| Compound | Symmetry | Case | Method | Result |
|---|---|---|---|---|
| ordered AgNaCl$_{1.5}$Br$_{0.5}$ | Pmm2 | +1.6% (001) biaxial strain | DFT (PBE) | d$_{max}$ from Na to its first coordination shell 2.997 Å; strain perpendicular to the (001) plane -1.521 % |
| NaMnO2 | P-1 | -3% biaxial strain in the (001) plane | DFT (PBEsol) | d$_{max}$ from Na to its first coordination shell 2.367 Å; strain perpendicular to the (001) plane 1.693 % |
| NaYIr$_5$Ag$_5$ | Cmm2 | under 9 GPa pressure | DFT (PBEsol) | d$_{max}$ from Na to its first coordination shell 2.946 Å; (V − V$_0$)/V$_0$ -5.871 % |
| Na$_3$ScAs$_2$ | Cmmm | under 4 GPa pressure | DFT (PBEsol) | d$_{max}$ from Na to its first coordination shell 2.806 Å; (V − V$_0$)/V$_0$ -11.14 % |
| ordered Na$_{0.5}$Li$_{0.5}$Ta$_{0.5}$Nb$_{0.5}$O$_3$ | C2 | +1% (100) biaxial strain | DFT (PBE) | d$_{max}$ from Na to its first coordination shell 2.469 Å; strain perpendicular to the (100) plane -0.436 % |
| Na$_2$FBr | Pmmn | -1.6% (100) biaxial strain | DFT (PBE) | d$_{max}$ from Na to its first coordination shell 2.489 Å; strain perpendicular to the (100) plane 0.765 % |
| NaFeF$_3$ | Cmcm | +0.5% (010) biaxial strain | DFT (PBE) | d$_{max}$ from Na to its first coordination shell 2.621 Å |